Calculated properties

4H-carborundum, pair made of a Ga atom occupying a Si lattice site and a B atom occupying a C lattice site, 4H polytype, charge -1, spin 1/2, on the hexagonal site of Si and the quasi-cubic site of C, about Cs symmetry, nucleus: C with 4 Si at 1.88 to 1.90 Å, 2.99 Å from the atom with the most spin | r²SCAN on HSE06 geometries | Voronoi spin population of the atom 0.036 electrons
monoclinic hafnium dioxide (P2_1/c), pair made of a Nb atom occupying a Hf lattice site and a Mg atom occupying a Hf lattice site, charge -2, spin 1/2, about C1 symmetry, nucleus: Hf with 7 O at 2.05 to 2.25 Å, 3.39 Å from the atom with the most spin | HSE06 | Voronoi spin population of the atom 0.006 electrons | d-orbital spin population in the atom's PAW sphere 0.006 electrons
hafnium zirconate (HfZrO4) (Pc), pair made of a W atom occupying a Hf lattice site and a N atom occupying an O lattice site, polar orthorhombic phase, Hf and Zr in alternate (001) planes, charge -1, spin 1, on the O site with 2 Hf and 2 Zr at a mean 2.19 Å, about C1 symmetry, nucleus: W with 1 N at 2.05 Å and 6 O at 2.06 to 2.30 Å, part of the defect and with the most spin | r²SCAN on HSE06 geometries | Voronoi spin population of the atom 1.442 electrons